First-principles data

C_N near the Si3N4/GaN polar-face interfaces, depth 3.9 Å in the GaN, Ga-polar (0001) face against Si3N4, interface 1 / TASK (remark: one site in one model; the same calculation in HSE06 missed its lab check) / 0/-1 trap level above the GaN valence band edge 0.53 eV
F_O defect in melt-quenched amorphous InGaZnO4 (quench rate: 3 K/ps), host O site with Ga/Zn/Zn/In neighbours originally at 1.90/1.92/2.01/2.30 Å / hybrid DFT (HSE06) (remark: a learned potential made the glass; not checked against measurements; one site in one model; includes a lasting rearrangement of the glass) / Fermi level, counted upwards from the conduction band minimum, at which the ion takes two electrons and parts into a neutral O vacancy and a distant ion (charge +1) 0.57 eV
carbon at an interstitial site near the interface of nitrided SiO2 with the polar basal faces of 4H-SiC, 1.8 Å into the amorphous SiO2 from interface 1, the Si face, (0001), of 4H-SiC against nitrided SiO2, bonded to 1 C + 1 H at charge +2, bonded to 1 C + 2 Si at charge -2, Fermi level at the VBM of 4H-SiC, against graphite / HISS (remark: one site in one model; the defect moves or rebonds away from this site; not checked against measurements) / formation energy of the +1 charge state -0.67 eV / formation energy of the 0 charge state 0.08 eV
Ge4Se3S (P-1, no. 2), Cr replacing Ge (Cr_Ge), ordered alloy, 2i site coordinated by 1 S and 2 Se, average bond length 2.53 Å, elemental reservoirs / rev-vdW-DF2 with HSE06 band edges (remark: not checked against measurements) / formation energy with the Fermi level at midgap 0.56 eV / most stable charge state with the Fermi level at midgap 0.00 e